Simulation summary

According to DFT (r2SCAN), Sm2Sn2O7 in Fd-3m has a mean longitudinal polar phonon of 60 meV.
According to DFT (r2SCAN), tetragonal Zn4CdSe5 in I-4m2, #119 (at 300 K) has a median free path (heat carriers) of 78 nm, a median speed (heat carriers) of 2.0 km/s and a median lifetime (heat carriers) of 41 ps.
According to DFT (r2SCAN), monoclinic NbTiBi3O9 in P21, #4 has a rms displacement at 298 K (Bi, a) of 0.090 Å, a rms displacement at 298 K (Bi, b) of 0.090 Å, a rms displacement at 298 K (Bi, c) of 0.117 Å, a rms displacement at 298 K (Ti, a) of 0.071 Å, a rms displacement at 298 K (Ti, b) of 0.068 Å and a rms displacement at 298 K (Ti, c) of 0.079 Å.
At the r2SCAN+U level, monoclinic TiCrLaCaO6 in Pc, #7 shows a vibrational free energy (50 K) of 64 meV/atom, a vibrational free energy (100 K) of 63 meV/atom, a vibrational free energy (200 K) of 55 meV/atom, a vibrational free energy (298 K) of 39 meV/atom, a vibrational free energy (600 K) of -47 meV/atom and a vibrational free energy (1000 K) of -216 meV/atom.
According to DFT (r2SCAN), orthorhombic C2HN3 in Cmc21, #36 has a rms displacement along one axis at 298 K (C) of 0.047 Å, a rms displacement along one axis at 298 K (H) of 0.127 Å and a rms displacement along one axis at 298 K (N) of 0.050 Å.
At the DFT (r2SCAN) level, monoclinic MoCaN3 in C2/m, #12 (at 300 K) shows a lattice thermal conductivity within one 100 nm grain (a) of 3.6 W/(m K), a lattice thermal conductivity within one 100 nm grain (b) of 7.7 W/(m K) and a lattice thermal conductivity within one 100 nm grain (c) of 4.7 W/(m K).
At the hybrid DFT (HSE06) level, RbSb(SO4)F2 in Pna21 shows an electronic permittivity of 2.59, a refractive index of 1.61, a birefringence of 0.092, a reflectance below the gap of 0.054 and an electronic polarisability of 12.0 Å³ per formula unit.
At the DFT (r2SCAN) level, monoclinic Ag3GeP7 in P21/m, #11 (at 300 K) shows a lattice thermal conductivity of 2.2 W/(m K), an isotopically pure lattice thermal conductivity of 2.2 W/(m K), a lattice thermal conductivity in 100 nm grains of 1.4 W/(m K), a lattice thermal diffusivity of 1.2 mm²/s, an isochoric heat capacity of 1.89 MJ/(m³ K) and a heat capacity weighted anharmonic linewidth percent of frequency of 2.1.
According to DFT (r2SCAN), α-MoTe2 has a Frohlich binding (hole) of 3 meV and a Frohlich binding (electron) of 2 meV.
At the DFT (r2SCAN) level, Ca2Pt3O8 in R-3m (at 300 K) shows a frequency below which heat is carried in 100 nm grains (50%) of 92 cm-1 and a frequency below which heat is carried in 100 nm grains (90%) of 221 cm-1.
According to r2SCAN+rVV10, 3R-GaSe (remark: without LO-TO splitting) has a highest zone-center phonon frequency of 309 cm⁻¹. In the lab, GaSe (R3m) shows a highest zone-centre phonon of 307.4 cm⁻¹ (γ, single crystal, 298 K, A1 mode, Raman scattering).
At the r2SCAN+rVV10 and r2SCAN level, orthorhombic Rb2S3 in Cmc21, #36 shows a strongest Raman line of 463 cm-1, a strongest Raman line percent of area of 38, a strongest Raman line efficiency of 990 ×10⁻⁹ per cm per sr, a total Raman efficiency of 2600 ×10⁻⁹ per cm per sr and a mean electronic permittivity of 3.66.